In1 N2 Sn1 Ti4 (space group P$\bar{6}$m2) was studied in r²SCAN, where its average interband contribution to Im(ε) in the 800–2500 nm range equals 34. MAX-phase Ti$_2$GaC was studied in r²SCAN, where its average interband contribution to Im(ε) in the 800–2500 nm range equals 22. Within r²SCAN, Al5 Ni2 Zr1 (space group I4/mmm) is found to have an average interband contribution to Im(ε) in the 800–2500 nm range of 28. Within r²SCAN, Ge2 Ir1 Pt1 (space group Pmn2$_1$) is found to have an average interband contribution to Im(ε) in the 800–2500 nm range of 9.9. Within r²SCAN, Mo2 Ta5 W5 (space group C2/m) is found to have an average interband contribution to Im(ε) in the 800–2500 nm range of 42. Ga1 Mo1 Zr2 (space group P4/mmm) was studied in r²SCAN, where its average interband contribution to Im(ε) in the 800–2500 nm range equals 32. Ir1 La4 Rh1 Te2 (space group P2/m) was studied in r2SCAN+rVV10, where its average interband contribution to Im(ε) in the 800–2500 nm range equals 6.2. Within r²SCAN, B1 Ge2 Ir2 Sr2 (space group C2/m) is found to have an average interband contribution to Im(ε) in the 800–2500 nm range of 15. Within r²SCAN, Hf2PdCu3 (space group P4mm) is found to have an average interband contribution to Im(ε) in the 800–2500 nm range of 22. V3AlB4 (space group Pmmm) was studied in r²SCAN, where its average interband contribution to Im(ε) in the 800–2500 nm range equals 28. Within r²SCAN, Ag7 Au2 In2 (space group C2/m) is found to have an average interband contribution to Im(ε) in the 800–2500 nm range of 46. As2 Mg1 Pd5 (space group C2/m) was studied in r²SCAN, where its average interband contribution to Im(ε) in the 800–2500 nm range equals 40. Within r²SCAN, NbPdP2 (space group Pnma) is found to have an average interband contribution to Im(ε) in the 800–2500 nm range of 32. Ga5 Ir6 Ti1 (space group Immm) was studied in r²SCAN, where its average interband contribution to Im(ε) in the 800–2500 nm range equals 26. Ag1 Al7 Sr2 (space group P$\bar{4}$m2) was studied in r²SCAN, where its average interband contribution to Im(ε) in the 800–2500 nm range equals 29. Within r²SCAN, ordered YGe$_{0.25}$Si$_{0.75}$ (space group Pmm2) is found to have an average interband contribution to Im(ε) in the 800–2500 nm range of 17. Ge1 Hf1 (space group Cmcm) was studied in r²SCAN, where its average interband contribution to Im(ε) in the 800–2500 nm range equals 36. Within r²SCAN, Mg6CuZn (space group I4/mmm) is found to have an average interband contribution to Im(ε) in the 800–2500 nm range of 46. Within r²SCAN, Ag1 Si4 Sr2 Zn3 (space group P$\bar{4}$m2) is found to have an average interband contribution to Im(ε) in the 800–2500 nm range of 22. Au6 Cu2 Pd1 (space group C2/m) was studied in r²SCAN, where its average interband contribution to Im(ε) in the 800–2500 nm range equals 18. Within r2SCAN+U, Nb1 O9 Sr3 Ti2 (space group P$\bar{3}$m1) is found to have an average interband contribution to Im(ε) in the 800–2500 nm range of 0.10. As6 Ca3 Hf2 Zr1 (space group C2/m) was studied in r²SCAN, where its average interband contribution to Im(ε) in the 800–2500 nm range equals 9.2. Within r²SCAN, Au6 Mg1 Sn1 (space group P4/mmm) is found to have an average interband contribution to Im(ε) in the 800–2500 nm range of 44. Y3IrGa3Sn2 (space group P-62m) was studied in r²SCAN, where its average interband contribution to Im(ε) in the 800–2500 nm range equals 12.